Q: What does PBE+D3(BJ) give for WMoS2Se2 (space group P-6m2) (+3% biaxial strain in the (0001) plane)?
A: The strain perpendicular to the (0001) plane is -1.024 %.

Q: What does r2SCAN give for Ge3Si3N8 (space group Imm2, #44) (+1% biaxial strain in the (001) plane)?
A: The mean atomic volume is 9.2 Å^3/atom.

Task: estimate the PBE+D3(BJ) result for CdTeMoO6 (space group P-421m) (+2% biaxial strain in the (001) plane, other dimensions held).
Answer: lowest q = 0 optical phonon frequency ν_opt (minus sign if imaginary) 38.40 cm-1

Task: estimate the HSE06@PBE result for Ga4Al2P5Sb (space group Cm, #8) (-1.6% biaxial strain in the (010) plane).
Answer: computed smallest direct gap 1.466 eV

Task: estimate the LDA result for Hg4SnGeSe8 (space group C2, #5).
Answer: computed smallest direct gap 0.209 eV

Task: estimate the PBEsol result for Mn (space group Im-3m, #229) (remark: not the ground state).
Answer: compression modulus 258 GPa
In experiments on Mn (α, I-43m), the bulk modulus is 120 GPa.

Q: What does GW (G₀W₀@PBE) give for tetragonal PbTiO3 (at 4 GPa)?
A: The computed smallest direct gap is 3.776 eV.

Task: estimate the r2SCAN result for a nanosheet of CrMoO6 (+0.5% biaxial strain in its plane) (remark: doubtful).
Answer: EA 7.81 eV